With DFT (r2SCAN), we obtain for Co2Rh [Pnma] an enthalpy of formation of -0.02 eV atom⁻¹.
With r2SCAN+rVV10, we obtain for Na5Y3Bi2O10 [C2/m] an enthalpy of formation of -2.44 eV atom⁻¹.
With DFT (r2SCAN), we obtain for perovskite O3VY [Pnma] an enthalpy of formation of -3.30 eV atom⁻¹.
With DFT (r2SCAN), we obtain for LiNNi [Pmc21] an enthalpy of formation of -0.11 eV atom⁻¹.
With r2SCAN+U, we obtain for Fe2O5SiSr [P-1] an enthalpy of formation of -2.44 eV atom⁻¹.
With r2SCAN+rVV10, we obtain for Y2PtP2S [P1] an enthalpy of formation of -1.51 eV atom⁻¹.
With DFT (r2SCAN), we obtain for Fe2GaNi2PbY12 [Immm] an enthalpy of formation of -0.27 eV atom⁻¹.
With DFT (r2SCAN), we obtain for SrTcO3 [Pnma] an enthalpy of formation of -2.43 eV atom⁻¹.
With r2SCAN+U, we obtain for CoKO2 [I-42d] an enthalpy of formation of -1.42 eV atom⁻¹.
With r2SCAN+rVV10, we obtain for Sn2NbSiS6 [P1] an enthalpy of formation of -0.78 eV atom⁻¹.
As measured, CuO (monoclinic, C2/c) has a formation enthalpy of -157.3 kJ/mol. With r2SCAN+U+rVV10, we obtain for CuO [C2/c] an enthalpy of formation of -0.78 eV atom⁻¹.
With DFT (PBEsol), we obtain for Ni2Pd6Te [C2/m] an enthalpy of formation of -0.09 eV atom⁻¹.
Calculations on La2O5Ti [P21/c] with DFT (r2SCAN) yield an enthalpy of formation of -3.65 eV atom⁻¹.
Calculations on AuCdCuO [Pbcm] with DFT (r2SCAN) yield an enthalpy of formation of -0.62 eV atom⁻¹.
Calculations on HfInPSe6 [P21/c] with r2SCAN+rVV10 yield an enthalpy of formation of -0.57 eV atom⁻¹.
With DFT (r2SCAN), we obtain for Co2Be [I4/mmm] an enthalpy of formation of -0.11 eV atom⁻¹.